{"formula": "(110) cubic CoGaRuZr surface", "sg": "F-43m", "case": "d_slab = 10.8 Å", "xc": "r2SCAN", "density of states within about 0.2 eV of the Fermi level [states/eV per atom]": 0.530}
{"formula": "TiCoNiZn", "sg": "F-43m", "case": "(110) surface, 10.2 Å film", "xc": "HISS", "density of states within about 0.2 eV of the Fermi level [states/eV per atom]": 0.410}
{"formula": "(100) monoclinic AsSc5Te5 surface", "sg": "C2/m", "case": "d_slab = 12.0 Å", "xc": "SOGGA", "density of states within about 0.2 eV of the Fermi level [states/eV per atom]": 0.629}
{"formula": "Bi2SbTe", "sg": "R-3m", "case": "(10-10) surface, 5.3 Å film", "xc": "PBEsol", "remark": "doubtful", "density of states within about 0.2 eV of the Fermi level [states/eV per atom]": 0.277}
{"formula": "(001) tetragonal AuCu2 surface", "sg": "I41/amd", "case": "d_slab = 5.7 Å", "xc": "PBEsol", "density of states within about 0.2 eV of the Fermi level [states/eV per atom]": 0.354}
{"formula": "(11-20) trigonal Al2H2Sr surface", "sg": "P-3m1", "case": "d_slab = 6.8 Å", "xc": "HSE06", "density of states within about 0.2 eV of the Fermi level [states/eV per atom]": 0.401}
{"formula": "(110) tetragonal CoNi3 surface", "sg": "P4/mmm", "case": "d_slab = 6.9 Å", "xc": "vdW-DF2", "density of states within about 0.2 eV of the Fermi level [states/eV per atom]": 1.400, "spin polarisation near the Fermi level [%]": -75.36, "largest spin moment on one atom [μB]": 1.870}
{"formula": "(11-20) rhombohedral As2HfMg surface", "sg": "R3m", "case": "d_slab = 5.7 Å", "xc": "BEEF-vdW", "density of states within about 0.2 eV of the Fermi level [states/eV per atom]": 0.320}
{"formula": "tetragonal Ba3O2", "sg": "I41md", "xc": "PBEsol", "density of states within about 0.2 eV of the Fermi level [states/eV per atom]": 0.460}
{"formula": "(110) tetragonal CuInSn2 surface", "sg": "P4/mmm", "case": "d_slab = 9.1 Å", "xc": "PBEsol", "remark": "doubtful", "density of states within about 0.2 eV of the Fermi level [states/eV per atom]": 0.420}
{"formula": "(10-10) NTi2Zn MAX phase surface", "case": "d_slab = 5.2 Å", "xc": "r2SCAN", "density of states within about 0.2 eV of the Fermi level [states/eV per atom]": 0.719}
{"formula": "Pb8Te", "case": "(001)-oriented film, slab thickness of about 10 Å", "xc": "WC", "density of states within about 0.2 eV of the Fermi level [states/eV per atom]": 0.502}
{"formula": "Co3Cu4", "sg": "Imm2", "case": "(010) surface, 8.9 Å film", "xc": "r2SCAN", "density of states within about 0.2 eV of the Fermi level [states/eV per atom]": 0.651, "spin polarisation near the Fermi level [%]": -56.76, "largest spin moment on one atom [μB]": 2.020}
{"formula": "(001) tetragonal CuSbTi surface", "sg": "I4/mmm", "case": "d_slab = 13.4 Å", "xc": "PBEsol", "density of states within about 0.2 eV of the Fermi level [states/eV per atom]": 0.702}
{"formula": "(110) orthorhombic Ga4PtY surface", "sg": "Cmcm", "case": "d_slab = 12.2 Å", "xc": "optB88-vdW", "density of states within about 0.2 eV of the Fermi level [states/eV per atom]": 0.410}
{"formula": "TiPt5", "sg": "Cmmm", "case": "(100) surface, 7.7 Å film", "xc": "HISS", "density of states within about 0.2 eV of the Fermi level [states/eV per atom]": 0.582}
{"formula": "(010) monoclinic HfP6Y5 surface", "sg": "C2/m", "case": "d_slab = 5.9 Å", "xc": "r2SCAN+SOC", "density of states within about 0.2 eV of the Fermi level [states/eV per atom]": 0.339}
{"formula": "(100) tetragonal La2PdRh2 surface", "sg": "P4/mbm", "case": "d_slab = 7.4 Å", "xc": "r2SCAN+SOC", "density of states within about 0.2 eV of the Fermi level [states/eV per atom]": 0.324}
{"formula": "cubic GeHf", "sg": "Fm-3m", "xc": "OFR2", "density of states within about 0.2 eV of the Fermi level [states/eV per atom]": 0.238, "mean Fermi velocity [10⁵ m/s]": 5.306}
{"formula": "(0001) hcp cobalt metal surface", "case": "d_slab = 9.9 Å", "xc": "HSE06", "remark": "doubtful: the cells may be in different spin or electronic states, so their differences needn't come from the stated change", "density of states within about 0.2 eV of the Fermi level [states/eV per atom]": 0.275, "spin polarisation near the Fermi level [%]": -29.99, "largest spin moment on one atom [μB]": 2.052}
{"formula": "tetragonal MoTa4V", "sg": "P4/mmm", "xc": "mBEEF", "density of states within about 0.2 eV of the Fermi level [states/eV per atom]": 1.191}
{"formula": "Mg3NiIn3Ge2", "sg": "P-62m", "xc": "PBEsol", "density of states within about 0.2 eV of the Fermi level [states/eV per atom]": 0.301, "shear modulus (Hill average) [GPa]": 19.77, "Young's modulus (Hill average) [GPa]": 53.83, "elastic constant C11 [GPa]": 87.54, "elastic constant C12 [GPa]": 50.75, "elastic constant C13 [GPa]": 56.01}
{"formula": "(010) monoclinic Al2Sc3Zn4 surface", "sg": "C2/m", "case": "d_slab = 4.3 Å", "xc": "PBEsol", "remark": "doubtful: the cells may differ in a second way, such as a distortion that only some of them made, so their differences needn't come from the stated change", "density of states within about 0.2 eV of the Fermi level [states/eV per atom]": 1.096}
{"formula": "(010) monoclinic BrFr2N2 surface", "sg": "C2/m", "case": "d_slab = 9.9 Å", "xc": "PBEsol", "density of states within about 0.2 eV of the Fermi level [states/eV per atom]": 0.740}
{"formula": "(010) monoclinic Ba2BiCu2S5 surface", "sg": "C2/m", "case": "d_slab = 6.0 Å", "xc": "r2SCAN+D3(BJ)-ATM", "density of states within about 0.2 eV of the Fermi level [states/eV per atom]": 0.500}
{"formula": "MoTaV", "case": "(100)-oriented film, ~8 Å thick, indexed on the ordered crystal's axes, outermost V replaced by Ti", "xc": "r2SCAN", "density of states within about 0.2 eV of the Fermi level [states/eV per atom]": 0.879}
{"formula": "tetragonal CoCuNi", "sg": "P4/nmm", "xc": "LDA", "density of states within about 0.2 eV of the Fermi level [states/eV per atom]": 0.914, "spin polarisation near the Fermi level [%]": -60.01, "largest spin moment on one atom [μB]": 1.547}
{"formula": "(110) tetragonal Mo2RuTi2 surface", "sg": "I4/mmm", "case": "d_slab = 4.4 Å", "xc": "PBEsol", "density of states within about 0.2 eV of the Fermi level [states/eV per atom]": 1.155}
{"formula": "rhombohedral InPd2Sr", "sg": "R-3m", "xc": "r2SCAN+SOC", "density of states within about 0.2 eV of the Fermi level [states/eV per atom]": 0.475}
{"formula": "tetragonal FS2SnSr", "sg": "P4/nmm", "xc": "PBEsol", "density of states within about 0.2 eV of the Fermi level [states/eV per atom]": 0.202}
{"formula": "AuIrTi", "case": "(100)-oriented film, ~13 Å thick, indexed on the ordered crystal's axes, outermost Au replaced by Cu", "xc": "LDA", "density of states within about 0.2 eV of the Fermi level [states/eV per atom]": 0.845}
{"formula": "TiCoNiCu", "sg": "P4mm", "case": "(110) surface, 6.3 Å film", "xc": "PBEsol", "density of states within about 0.2 eV of the Fermi level [states/eV per atom]": 0.877, "spin polarisation near the Fermi level [%]": -29.86, "largest spin moment on one atom [μB]": 0.609}